Calculated properties

| crystal | space group | case | observed | functional | work function [eV] |
|---|---|---|---|---|---|
| W$_6$C$_5$ (110) surface | C2/m | 8.7 Å slab | - | PBEsol | 4.4 |
| rutile vanadium dioxide (100) surface | - | 4.6 Å slab | VO2 (P21/c): work function = 4.81 eV | PBE | 5.5 |
| ruthenarsenite (ruthenium arsenide) | - | (001) surface, 9.5 Å slab | - | r2SCAN | 5.0 |
| SrCu$_2$Sb$_2$ (100) surface | P4/nmm | 9.0 Å slab | - | PBEsol | 4.1 |
| PtPdSi$_2$ (100) surface | Pmn2$_1$ | 7.1 Å slab | - | LDA | 5.0 |
| W$_2$Re | - | slab model of the (001) surface, approximately 13 Å thick, {110} in cubic notation, with molybdenum replacing the outermost tungsten | - | LDA | 5.0 |
| palladium ditelluride (11-20) surface | P-3m1 | 10.1 Å slab | - | PBE | 4.7 |
| Sr3Fe2O5 | Immm | (010) surface, 5.7 Å film | - | PBEsol | 2.5 |
| Fe$_2$CoNi (110) surface | P4/mmm | 4.0 Å slab | - | PBE | 4.8 |
| ordered Zr$_{0.5}$Ti$_{0.5}$N (100) surface | Pmmn | 4.6 Å slab | - | PBE | 3.5 |
| Co$_2$ZrSi$_2$ (100) surface | I4/mmm | 7.4 Å slab | - | vdW-DF-cx | 4.3 |
| anti-NiAs-type niobium nitride (10-10) surface | - | 5.0 Å slab | NbN (phase not stated): work function = 3.92 eV | r2SCAN | 4.2 |
| Mn$_2$NiAuSb$_2$ (11-20) surface | R3m | 8.6 Å slab | - | PBEsol | 4.4 |
| Hf3ZrN4 | Imm2 | (100) surface, 6.3 Å film | - | r2SCAN | 4.0 |
| titanium nitride (110) surface | - | 9.0 Å slab | TiN (Fm-3m): work function = 4.7 eV | PBE | 3.1 |
| B2 CoFe | Pm-3m | (110) surface, 11.9 Å film | - | vdW-DF | 4.4 |